Calculated properties

## CoPt2NiSi2 [R3m]
SCAN results
electronic density of states near the Fermi level (within about 0.2 eV): 0.599 states/eV per atom

## Ba2Bi2Te5 [P-3m1, No. 164]
rVV10 results
electronic density of states near the Fermi level (within about 0.2 eV): 1.133 states/eV per atom

## SnCdSeTe [R3m, No. 160], constrained to the SnGeSeTe lattice
vdW-DF-cx results
electronic density of states near the Fermi level (within about 0.2 eV): 0.139 states/eV per atom

## BaN2 [C2/c], -2.4% uniaxial strain along [100]
PBEsol results
electronic density of states near the Fermi level (within about 0.2 eV): 0.474 states/eV per atom
elastic strain energy: 1.553 meV atom⁻¹
tension-positive uniaxial stress: -1.154 GPa

## Au2Cu2InSn [I4mm]
PBE results
electronic density of states near the Fermi level (within about 0.2 eV): 0.307 states/eV per atom

## L10 NiFe [P4/mmm, No. 123], initial structure: P4/mmm
r2SCAN results
electronic density of states near the Fermi level (within about 0.2 eV): 0.543 states/eV per atom
average Fermi velocity: 5.732 10⁵ m/s
spin polarization ratio near the Fermi energy: -56.33 %
maximum local spin moment: 3.031 μ_B
lab value: Fe0.5Ni0.5 (alloy, Fm-3m): ordered moment = 2.54 μB (single crystal, for Fe, 300 K, disordered, neutron scattering)

## RuNi2Cu [Cmmm, No. 65], constrained to the CoNi2Cu lattice
PBE results
electronic density of states near the Fermi level (within about 0.2 eV): 1.229 states/eV per atom
average Fermi velocity: 2.671 10⁵ m/s
maximum local spin moment: 0.000 μ_B

## Zr2GeO3 [P-6m2, No. 187]
LDA results
electronic density of states near the Fermi level (within about 0.2 eV): 0.487 states/eV per atom

## TiFe [Pm-3m]
PBE results
electronic density of states near the Fermi level (within about 0.2 eV): 0.284 states/eV per atom
average Fermi velocity: 4.493 10⁵ m/s

## Sn2GeC [P-4m2, No. 115]
SCAN results
electronic density of states near the Fermi level (within about 0.2 eV): 0.153 states/eV per atom
average Fermi velocity: 4.071 10⁵ m/s

## SnSi2CGe2 [Imm2, No. 44], under biaxial strain of +2% in the (001) plane, other dimensions fixed
PBEsol results
remark: doubtful: the k-mesh, or the interpolation on it, may be too coarse
electronic density of states near the Fermi level (within about 0.2 eV): 0.222 states/eV per atom

## SiSn [P-3m1]
PBE results
electronic density of states near the Fermi level (within about 0.2 eV): 0.305 states/eV per atom
shear modulus (VRH average): 20.15 GPa
Hill Young's modulus EH: 53.24 GPa
C11: 67.41 GPa
C12: 38.43 GPa
C13: 32.96 GPa

## 1T-PtSe2 [P-3m1, No. 164], (0001) biaxial strain, ε = -3%
rev-vdW-DF2 results
electronic density of states near the Fermi level (within about 0.2 eV): 0.131 states/eV per atom
elastic strain energy: 19.73 meV atom⁻¹
average in-plane normal stress (+ tensile, − compressive): -4.824 GPa

## Pd [Fm-3m]
PBE results
electronic density of states near the Fermi level (within about 0.2 eV): 2.109 states/eV per atom
average Fermi velocity: 2.956 10⁵ m/s

## Mn2As [P4/nmm, No. 129], uniaxially strained by -2.4% along [110]
LDA results
electronic density of states near the Fermi level (within about 0.2 eV): 0.569 states/eV per atom
spin polarization ratio near the Fermi energy: -43.26 %
maximum local spin moment: 3.018 μ_B
lab value: unstrained Mn2As (Cu2Sb (C38) type, P4/nmm): ordered moment = 3.5 μB (for Mn, 298 K, B site, neutron diffraction)

## La2Li3Ag [R-3m, No. 166]
WC results
electronic density of states near the Fermi level (within about 0.2 eV): 1.148 states/eV per atom

## RuNi3Ge4 [Pm, No. 6]
LDA results
electronic density of states near the Fermi level (within about 0.2 eV): 0.291 states/eV per atom

## A15 Zr3Sn [Pm-3n]
vdW-DF results
electronic density of states near the Fermi level (within about 0.2 eV): 1.387 states/eV per atom

## BaMnPAs [I4/mmm, No. 139]
PBEsol results
remark: doubtful
electronic density of states near the Fermi level (within about 0.2 eV): 0.413 states/eV per atom

## CuGaO2 [Cmc21, No. 36], P = 5 GPa
PBEsol results
remark: doubtful
electronic density of states near the Fermi level (within about 0.2 eV): 0.087 states/eV per atom

## Zr2CN [Pmmn, No. 59]
PBEsol results
remark: doubtful: the k-mesh, or the interpolation on it, may be too coarse
electronic density of states near the Fermi level (within about 0.2 eV): 0.220 states/eV per atom

## ZnSnAsSb [R3m], +1% uniaxial strain along [1-100]
PBE results
remark: doubtful
electronic density of states near the Fermi level (within about 0.2 eV): 0.046 states/eV per atom

## CoSi [P63/mmc, No. 194]
LDA results
electronic density of states near the Fermi level (within about 0.2 eV): 0.838 states/eV per atom

## D023 HfAl3, (110) biaxial strain, ε = +1%
LDA (VWN) results
electronic density of states near the Fermi level (within about 0.2 eV): 0.283 states/eV per atom

## Mn3PtCo2Sb3 [P3m1]
PBE results
electronic density of states near the Fermi level (within about 0.2 eV): 0.432 states/eV per atom
spin polarization ratio near the Fermi energy: 81.71 %
maximum local spin moment: 3.351 μ_B

## Ge2Mn2O5 [P-3m1, No. 164]
rev-vdW-DF2 results
electronic density of states near the Fermi level (within about 0.2 eV): 0.464 states/eV per atom
spin polarization ratio near the Fermi energy: -68.14 %
maximum local spin moment: 2.672 μ_B

## CdGe2SnO5 [P3m1]
LDA results
electronic density of states near the Fermi level (within about 0.2 eV): 0.094 states/eV per atom

## PbSn [I-4m2, No. 119], P = 4 GPa
r2SCAN results
electronic density of states near the Fermi level (within about 0.2 eV): 0.480 states/eV per atom
average Fermi velocity: 13.08 10⁵ m/s

## CoNiAl3 [R3m, No. 160], under biaxial strain of -3% in the (0001) plane, other dimensions fixed
PBEsol results
electronic density of states near the Fermi level (within about 0.2 eV): 0.879 states/eV per atom
spin polarization ratio near the Fermi energy: -44.06 %
maximum local spin moment: 1.032 μ_B
elastic strain energy: 21.66 meV atom⁻¹
average in-plane normal stress (+ tensile, − compressive): -9.406 GPa

## TlAlBi2 [P4/mmm, No. 123]
PBE results
electronic density of states near the Fermi level (within about 0.2 eV): 0.557 states/eV per atom

## MgZnCu [Imma, No. 74]
LDA results
electronic density of states near the Fermi level (within about 0.2 eV): 0.231 states/eV per atom

## CsCl-type AuLi
optB86b-vdW results
electronic density of states near the Fermi level (within about 0.2 eV): 0.240 states/eV per atom